Simulation summary

Ni(iPr-amd) adsorbed on Al-terminated NiAl(100), iPr-amd: N,N'-diisopropylacetamidinate by rev-vdW-DF2 => minimum bond length from adsorbed-species nickel to surface aluminum 2.36 Å, shortest adsorbate-surface Ni-Ni bond length 2.72 Å, minimum bond length from adsorbed-species carbon to surface aluminum 2.18 Å, minimum bond length from adsorbed-species nitrogen to surface aluminum 1.96 Å, C–C bond distance in the adsorbate 1.53 Å, Ni–N bond length in the adsorbate 2.07 Å